Simulation summary

Formula	Case	Method	Remark	Result
SiO2(101) (α-cristobalite) terminated by 2.4 OH and 2.4 trimethylsilyloxy groups per nm²	band of the antisymmetric deformation of CH3 bonded to Si (24 modes per cell), cell area 1.6 nm²	PBEsol	not checked against measurements; one of several forms of this termination; rough, from few k-points	infrared intensity (per cell, summed over both in-plane directions) 91 km/mol
amorphous InGaZnO4 generated with a cooling rate of 270 K/ps	O atom (bonded to 1 In and 3 Ga at 1.86 to 2.62 Å), quenched, defect-free, sample ID 4	HSE06 on r²SCAN geometries	such values missed their lab check; a learned potential made the glass; the sign means little, as η is near 1	quadrupole coupling C_Q of ¹⁷O -3.58 MHz
a-InGaZnO (In:Ga:Zn = 1:1:4)	H atom (neighbours Zn at 1.64 Å (which has 3 O), Zn at 1.78 Å (4 O); nearest O at 2.73 and 2.73 Å) at an O vacancy holding one H (charge 0; as H on metal; the missing O was bonded to 1 Ga and 2 Zn; nearest metals Ga at 1.8 Å, Zn at 1.9 Å, Zn at 2.1 Å, Zn at 3.2 Å and Zn at 3.2 Å)	HSE06 on r²SCAN geometries	a learned potential made the glass; this form is never the stable one in HSE06	net s spin on the atom (in its PAW sphere) 0.018 electrons
TiCl4 adsorbed on GaAs(110), with one OH on each top Ga and one H on each top As	coverage 0.74 per nm², reacted: split into TiOCl3 (with O from the surface, unbound) and Cl (on Ga), 1 Ti-Cl bond opened	HSE06-D3//r²SCAN+rVV10	not checked against measurements; the surface is metastable, as it has a lower form; other products may be lower	reactive adsorption energy from the gas (negative if exothermic) -2.05 eV
Si(111) covered by 1 ML F (one per top Si atom)	etch step (*Si)3Si• + HCl(g) → (*Si)3SiCl + H(g) (the dangling bond taking Cl from HCl), 1.15 nm² surface cell	rev-vdW-DF2//r²SCAN+rVV10	not checked against measurements	adsorption energy before reaction (negative if bound) -0.24 eV; reaction energy (from the separated reactants to the separated products) 0.49 eV; reaction energy (from the separated reactants to the adsorbed products, before desorption) 0.46 eV; desorption energy of the gaseous product 0.03 eV
α-Al2O3(0001), hydroxylated, 15.3 bridging OH groups/nm²	reaction O-H* + Ru(EtCp)(dmpd) → O-Ru(EtCp)* + Hdmpd (first ligand exchange; dmpd = 2,4-dimethylpentadienyl), 1.37 nm² surface cell	r²SCAN+rVV10	the saddle covers only part of the step	H-C distance at the transition state (a bond that the reaction forms) 1.09 Å; Ru-O distance at the transition state (a bond that the reaction forms) 2.50 Å; O-H distance at the transition state (a bond that the reaction breaks) 4.09 Å; Ru-C distance at the transition state (a bond that the reaction breaks, shortest of 5) 2.20 Å; Ru-C distance at the transition state (a bond that the reaction breaks, longest of 5) 3.92 Å; lower bound on the transition state's imaginary frequency 47 cm-1
amorphous HfO2 substrate with 6.7 OH sites per square nanometer bearing the surface-bound MoCl4 and Cl fragments of a dissociated MoCl5 molecule	reaction MoCl4* + H2 → MoHCl3* + HCl, 1.19 nm² supercell	r²SCAN+rVV10	one patch of a glass that a learned potential made	Bader charge of the reacting Mo atom at the transition state 2.15 e; Bader charge of the reacting Cl atom at the transition state -0.57 e
Mo(110), with half a layer of O in threefold hollows (2×1)	O atom (in C2H5O; bonded to C, and to 3 Mo of the surface) of reacted SiMe3(OEt) (split into C3H9Si (on O) and C2H5O (on Mo)), coverage 0.89 per nm²	r²SCAN+rVV10	other products may be lower	bond length O-C 1.45 Å; shortest bond length O-Mo (to the surface) 2.11 Å; longest bond length O-Mo (to the surface) 2.22 Å; height above the adsorbate-free surface's top heavy atom 0.3 Å
a 5-layer stack of WS2 in AbA BaB CbC BcB CbC stacking	sites lettered from the bottom, anions in capitals	r²SCAN+rVV10	-	spacing between the facing atomic planes of layers 1 and 2 (from the bottom) 3.133 Å; spacing between the facing atomic planes of layers 2 and 3 (from the bottom) 3.117 Å; spacing between the facing atomic planes of layers 3 and 4 (from the bottom) 3.125 Å; spacing between the facing atomic planes of layers 4 and 5 (from the bottom) 3.134 Å
V_O in a TiN(001)/m-HfO2(010)/TiN(001) stack	distance to the outermost electrode plane 4.2 Å, interface 2, in HfO2 (monoclinic), coordination 3 Hf, sheet density 9.4×10¹³ cm⁻²	HSE06	one site in one model; includes another atom's leaving its site	number of Bader electrons that the electrode gains from the defect 1.03; shortest distance across the vacancy, Hf-Hf 3.29 Å
the intermediate in the aqueous cleavage of the Si-C bond of SiF3-CH3 (a cluster model of a low-k organosilicate) by OH⁻	no further explicit waters, etchant at 1 mol/L, associative path; at this point: adduct	ωB97M-V/SMD//B3LYP-D4	-	Si-C Wiberg bond order (bond to the leaving group) 0.76; intrinsic atomic orbital charge on the central Si 1.91 e; intrinsic atomic orbital charge on the leaving C -0.95 e; Si-O Wiberg bond order (new bond) 0.71
Ge-substituted ZnO (P63mc, Zn-site dopant fraction 2.78%, dopant concentration 1.2×10²¹ cm⁻³)	neutral dopants arranged periodically, fixed undoped r2SCAN cell, without spin-orbit interaction	LAK on r²SCAN geometries	not checked against measurements	number of free electrons per dopant 2
Cu(111) (clean surface)	dichlorobis(cyclopentadienyl)hafnium adsorbed on a full inhibitor layer of acetylacetone (enol) (bound by Hacac → C5H7O2* + ½ H2; 2.7 per nm²), less one molecule per cell,, 1.48 nm² supercell	r²SCAN+rVV10	the inhibitors move aside, over an unknown barrier	shortest distance from the molecule's Cl to the surface's Cu 3.23 Å; height of the precursor's Hf above the undisturbed layer's top heavy atom 1.0 Å; net Bader charge of the adsorbed molecule -0.09 e
Cu(acac)2 adsorbed on Al-terminated θ-CuAl2(001) precovered with 1.6 acac per nm²	1.83 nm² cell, acac: acetylacetonate	rev-vdW-DF2	this method missed its lab check on clean surfaces; the surface itself rearranges; the layer rearranges into a higher form than its reference, and a lower one may exist; it may split as it lands; a bond is so stretched that an adsorbate may be little more than its pieces	change in adsorption energy from the clean surface (positive if weaker) 0.32 eV
β-Si3N4(0001) with 6.0 × 10¹⁴ NH2/cm² and 6.0 × 10¹⁴ NH/cm²	etch step (*N)2SnF2 + H2O(g) → (*N)SnF2(OH) + *NH (H2O breaking the Sn-N back bond; once the site has reacted with 1 HF; Sn in place of the reacting Si atom; the site also has a dative bond to *NH2), 1.50 nm² surface cell	HSE06-D3(BJ)//r²SCAN+rVV10	not checked against measurements; other bonds change too	reaction energy (from the separated reactants to the product, at the best site found) -0.57 eV